Calculated properties

[r2SCAN] orthorhombic rhodium monosilicide (RhSi) (No. 62), dissolved Nb, chemical-potential range limited by precipitation of the pure elements or by vacancies forming spontaneously, without other compounds as competing phases (remark: this method missed its lab check; may not be converged with the cell's size; this route is in doubt): equilibrium activation energy of diffusion by Rh vacancies, from its most stable site (Rh-rich) = 6.77 eV, equilibrium activation energy of diffusion by Rh vacancies, from its most stable site (Si-rich) = 3.78 eV